Formula	Case	Method	Remark	Result
AlN (wurtzite), Li content 8.33% and Si content 16.7% of cation sites	σ = 0, Al₃₆Si₈Li₄N₄₈ SQS (one configuration), homogeneous P reversal, wurtzite → h-BN-like → inverted wurtzite	LDA	not checked against measurements	polarization switching barrier 215.8 meV per formula unit; energy of the switched state relative to the initial state, with the dopant sites unchanged -2.9 meV per formula unit; spontaneous polarization P_s (half the switched charge along c) 140.7 μC/cm²
polar Pca2₁ ZrO₂ containing In on 6.25% of cation sites together with compensating O-site vacancies on 1.56% of O sites	ε = 0% (biaxial), (001) film, Zr₃₀In₂O₆₃ SQS supercell, uniform P reversal along the tetragonal-mediated path	HSE06 on r²SCAN+rVV10 geometries	not checked against measurements	polarization switching barrier 31.9 meV per formula unit
polar o-ZrO₂ with 12.5% of the cations replaced by Ce	uniform cation-plane-crossing switching path through Pbcm (oxygen crosses), (111) film, ε_biax = 0%, one quasirandom Zr₂₈Ce₄O₆₄ cell	HSE06 on r²SCAN+rVV10 geometries	not checked against measurements	polarization switching barrier 164.4 meV per formula unit
polar orthorhombic (Pca21) Hf0.25Zr0.75O2 with Ga on 12.5% of the cation sites and compensating vacancies on 3.12% of the O sites	stress-free, one quasi-random Zr21Hf7Ga4O62 cell, lowest unconstrained path found for polarization reversal in 32 formula units	r²SCAN+rVV10	not checked against measurements; the polar phase is strongly distorted	polarization switching barrier 68.3 meV per formula unit
wurtzite AlN with Y on 8.33% of the cation sites	(0001) film at +1% biaxial strain, one quasi-random Al44Y4N48 cell, lowest unconstrained path found for polarization reversal in 48 formula units	PBEsol	not checked against measurements	polarization switching barrier 67.2 meV per formula unit
polar orthorhombic (Pca21) ZrO₂ with Y on 12.5% of the cation sites and W on 6.25% of the cation sites	zero pressure, single Zr₂₆Y₄W₂O₆₄ SQS realization, lowest switching path found with all atoms free to move independently, 32 f.u.	PBEsol	not checked against measurements; the path passes a structure below both polar states	polarization switching barrier 14.0 meV per formula unit
polar Pca2₁ Hf₀.₅Zr₀.₅O₂ containing Be on 3.12% of cation sites together with compensating O-site vacancies on 1.56% of O sites	ε = 0% (biaxial), (111) film, Zr₁₆Hf₁₅BeO₆₃ SQS supercell, uniform P reversal along the tetragonal-mediated path	r2SCAN	not checked against measurements; the tetragonal structure is distorted	polarization switching barrier 43.1 meV per formula unit; energy of the switched state relative to the initial state, with the dopant sites unchanged 18.7 meV per formula unit; spontaneous polarization P_s (half the switched charge along c) 44.9 μC/cm²
AlN (wurtzite), Zn content 16.7% and Si content 16.7% of cation sites	Al₃₂Zn₈Si₈N₄₈ SQS (one configuration), (0001) film strained biaxially by +3%, homogeneous +P to -P or reverse switching through the layered hexagonal structure	r2SCAN	not checked against measurements	polarization switching barrier 328.2 meV per formula unit; energy of the switched state relative to the initial state, with the dopant sites unchanged -0.1 meV per formula unit; spontaneous polarization P_s (half the switched charge along c) 125.2 μC/cm²
polar Pca2₁ ZrO₂ containing La on 6.25% of cation sites together with compensating O-site vacancies on 1.56% of O sites	(001) film, -1% biaxial strain, one Zr₃₀La₂O₆₃ SQS, lowest-barrier unconstrained switching path found, 32 f.u.	LDA	not checked against measurements	polarization switching barrier 32.0 meV per formula unit
wurtzite GaN with Nd on 25% of the cation sites	stress-free, one quasi-random Ga36Nd12N48 cell, uniform polarization reversal through the layered hexagonal structure	PBEsol	not checked against measurements	polarization switching barrier 333.6 meV per formula unit; energy of the switched state relative to the initial state, with the dopant sites unchanged 11.4 meV per formula unit; spontaneous polarization P_s (half the switched charge along c) 112.9 μC/cm²
wurtzite ZnO with In on 12.5% of the cation sites and compensating vacancies on 6.25% of the cation sites	stress-free, one quasi-random Zn39In6O48 cell, lowest unconstrained path found for polarization reversal in 48 formula units	HSE06 on r²SCAN+rVV10 geometries	not checked against measurements	polarization switching barrier 48.0 meV per formula unit
wurtzite Al0.75Sc0.25N with Zn on 2.08% of the cation sites and Hf on 2.08% of the cation sites	stress-free, one quasi-random Al34Sc12HfZnN48 cell, uniform polarization reversal through the layered hexagonal structure	r2SCAN	not checked against measurements	polarization switching barrier 123.4 meV per formula unit; energy of the switched state relative to the initial state, with the dopant sites unchanged 6.6 meV per formula unit; spontaneous polarization P_s (half the switched charge along c) 116.0 μC/cm²
polar Pca2₁ Hf₀.₅Zr₀.₅O₂ containing Mg on 6.25% of cation sites together with compensating O-site vacancies on 3.12% of O sites	uniform switching with polar-spacer interchange, (001) film, ε_biax = +2%, one quasirandom Hf₁₅Zr₁₅Mg₂O₆₂ cell	PBEsol	not checked against measurements	polarization switching barrier 32.7 meV per formula unit; energy of the switched state relative to the initial state, with the dopant sites unchanged 26.2 meV per formula unit; spontaneous polarization P_s (half the switched charge along c) 40.7 μC/cm²
polar Pca2₁ HfO₂ containing Y on 6.25% of cation sites together with compensating O-site vacancies on 1.56% of O sites	uniform cation-plane-crossing switching path through Pbcm (oxygen crosses), (111) film, ε_biax = 0%, one quasirandom Hf₃₀Y₂O₆₃ cell	LDA	not checked against measurements	polarization switching barrier 164.0 meV per formula unit; energy of the switched state relative to the initial state, with the dopant sites unchanged 2.8 meV per formula unit; spontaneous polarization P_s (half the switched charge along c) 67.0 μC/cm²
polar orthorhombic (Pca21) HfO₂ with Sr on 6.25% of the cation sites and W on 6.25% of the cation sites	stress-free cell, one SQS of composition Hf₂₈Sr₂W₂O₆₄, uniform +P to -P reversal, polar ↔ spacer layers	r2SCAN	not checked against measurements; another path to the same state is lower	polarization switching barrier 30.1 meV per formula unit
polar Pca2₁ Hf₀.₅Zr₀.₅O₂ containing Gd on 6.25% of cation sites together with compensating O-site vacancies on 1.56% of O sites	(001) film, +2% biaxial strain, one Hf₁₅Zr₁₅Gd₂O₆₃ SQS, lowest-barrier unconstrained switching path found, 32 f.u.	PBEsol	not checked against measurements; the path passes a structure below both polar states; may be too low; its saddle is one of uniform reversal	polarization switching barrier 10.8 meV per formula unit
wurtzite ZnO doped with 25% Ca on the cation sites	(0001) film, +1% biaxial strain, one Zn₃₆Ca₁₂O₄₈ SQS, lowest-barrier unconstrained switching path found, 48 f.u.	HSE06 on r²SCAN+rVV10 geometries	not checked against measurements	polarization switching barrier 37.0 meV per formula unit
ferroelectric orthorhombic (Pca2_1) ZrO₂ with 3.12% uncompensated oxygen vacancies (per O site)	(001) film strained 0% biaxially, Zr₃₂O₆₂ model cell, polarization reversed uniformly by way of the tetragonal structure	LDA	not checked against measurements	polarization switching barrier 45.4 meV per formula unit; energy of the switched state relative to the initial state, with the dopant sites unchanged 0.2 meV per formula unit; spontaneous polarization P_s (half the switched charge along c) 58.9 μC/cm²
polar orthorhombic Hf₀.₅Zr₀.₅O₂ (space group Pca2₁)	uniform cation-plane-crossing switching path through Pbcm (oxygen crosses), (101) film, ε_biax = +2%, one quasirandom Hf₁₆Zr₁₆O₆₄ cell	LDA	not checked against measurements	polarization switching barrier 181.8 meV per formula unit; spontaneous polarization P_s (half the switched charge along c) 69.6 μC/cm²
polar orthorhombic (Pca21) ZrO₂ with Y on 6.25% of the cation sites and V on 6.25% of the cation sites	zero pressure, single Zr₂₈Y₂V₂O₆₄ SQS realization, lowest switching path found with all atoms free to move independently, 32 f.u.	r2SCAN	not checked against measurements; the path passes a structure below both polar states; its saddle is one of uniform reversal	polarization switching barrier 0.9 meV per formula unit
polar Pca2₁ HfO₂ containing Al on 12.5% of cation sites together with compensating O-site vacancies on 3.12% of O sites	uniform switching with polar-spacer interchange, (001) film, ε_biax = 0%, one quasirandom Hf₂₈Al₄O₆₂ cell	LDA	not checked against measurements; a more distorted form of the stress-free polar phase is lower	polarization switching barrier 15.6 meV per formula unit; energy of the switched state relative to the initial state, with the dopant sites unchanged -24.9 meV per formula unit; spontaneous polarization P_s (half the switched charge along c) 33.7 μC/cm²
AlN (wurtzite), Mg content 8.33% and Zr content 8.33% of cation sites	Al₄₀Mg₄Zr₄N₄₈ SQS (one configuration), (0001) film strained biaxially by +1%, homogeneous +P to -P or reverse switching through the layered hexagonal structure	HSE06 on r²SCAN+rVV10 geometries	not checked against measurements	polarization switching barrier 252.3 meV per formula unit
polar orthorhombic (Pca21) Hf0.5Zr0.5O2 with Y on 6.25% of the cation sites and W on 3.12% of the cation sites	stress-free, one quasi-random Zr15Hf14Y2WO64 cell, uniform polarization reversal with the polar and spacer layers swapping roles	LDA	not checked against measurements	polarization switching barrier 43.7 meV per formula unit; energy of the switched state relative to the initial state, with the dopant sites unchanged 0.0 meV per formula unit; spontaneous polarization P_s (half the switched charge along c) 55.8 μC/cm²
polar orthorhombic (Pca21) ZrO₂ with La on 6.25% of the cation sites and W on 3.12% of the cation sites	zero pressure, single Zr₂₉La₂WO₆₄ SQS realization, uniform (no nucleation or domain walls) switching through the tetragonal phase	r²SCAN+rVV10	not checked against measurements	polarization switching barrier 23.0 meV per formula unit; energy of the switched state relative to the initial state, with the dopant sites unchanged -9.9 meV per formula unit; spontaneous polarization P_s (half the switched charge along c) 50.7 μC/cm²
AlN (wurtzite), Ga content 12.5% and Lu content 12.5% of cation sites	σ = 0, Al₃₆Ga₆Lu₆N₄₈ SQS (one configuration), homogeneous P reversal, wurtzite → h-BN-like → inverted wurtzite	r²SCAN+rVV10	not checked against measurements	polarization switching barrier 229.4 meV per formula unit; energy of the switched state relative to the initial state, with the dopant sites unchanged -1.2 meV per formula unit; spontaneous polarization P_s (half the switched charge along c) 126.5 μC/cm²
polar orthorhombic (Pca21) Hf0.5Zr0.5O2 with Al on 6.25% of the cation sites and Ta on 6.25% of the cation sites	(001) film at 0% biaxial strain, one quasi-random Hf14Zr14Al2Ta2O64 cell, uniform polarization reversal with oxygen crossing the cation planes, through Pbcm	PBEsol	not checked against measurements	polarization switching barrier 149.7 meV per formula unit; energy of the switched state relative to the initial state, with the dopant sites unchanged 3.1 meV per formula unit; spontaneous polarization P_s (half the switched charge along c) 73.6 μC/cm²
polar orthorhombic (Pca21) Hf₀.₅Zr₀.₅O₂ with Y on 9.38% of the cation sites and V on 9.38% of the cation sites	stress-free cell, one SQS of composition Hf₁₃Zr₁₃Y₃V₃O₆₄, uniform +P to -P reversal, polar ↔ spacer layers	HSE06 on r²SCAN+rVV10 geometries	not checked against measurements; the polar phase is strongly distorted	polarization switching barrier 29.5 meV per formula unit
AlN (wurtzite), In content 16.7% and Y content 16.7% of cation sites	σ = 0, Al₃₂In₈Y₈N₄₈ SQS (one configuration), homogeneous P reversal, wurtzite → h-BN-like → inverted wurtzite	LDA	not checked against measurements	polarization switching barrier 223.9 meV per formula unit; energy of the switched state relative to the initial state, with the dopant sites unchanged 0.1 meV per formula unit; spontaneous polarization P_s (half the switched charge along c) 118.4 μC/cm²
polar Pca2₁ ZrO₂ containing Er on 6.25% of cation sites together with compensating O-site vacancies on 1.56% of O sites	uniform switching with polar-spacer interchange, (111) film, ε_biax = +2%, one quasirandom Zr₃₀Er₂O₆₃ cell	r2SCAN	not checked against measurements	polarization switching barrier 14.5 meV per formula unit; energy of the switched state relative to the initial state, with the dopant sites unchanged 7.3 meV per formula unit; spontaneous polarization P_s (half the switched charge along c) 38.4 μC/cm²
polar orthorhombic (Pca21) HfO2 with Sn on 6.25% of the cation sites	(111) film at -2% biaxial strain, one quasi-random Hf30Sn2O64 cell, uniform polarization reversal through the tetragonal structure	LDA	not checked against measurements	polarization switching barrier 63.6 meV per formula unit; energy of the switched state relative to the initial state, with the dopant sites unchanged -2.6 meV per formula unit; spontaneous polarization P_s (half the switched charge along c) 59.6 μC/cm²
polar orthorhombic (Pca21) ZrO₂ with Sr on 3.12% of the cation sites and W on 3.12% of the cation sites	zero pressure, single Zr₃₀SrWO₆₄ SQS realization, uniform (no nucleation or domain walls) switching through the tetragonal phase	r2SCAN	not checked against measurements	polarization switching barrier 30.6 meV per formula unit; energy of the switched state relative to the initial state, with the dopant sites unchanged -6.6 meV per formula unit; spontaneous polarization P_s (half the switched charge along c) 49.4 μC/cm²
polar orthorhombic (Pca21) ZrO₂ with La on 9.38% of the cation sites and V on 9.38% of the cation sites	zero pressure, single Zr₂₆La₃V₃O₆₄ SQS realization, lowest switching path found with all atoms free to move independently, 32 f.u.	HSE06 on r²SCAN+rVV10 geometries	not checked against measurements; the polar phase is strongly distorted	polarization switching barrier 27.4 meV per formula unit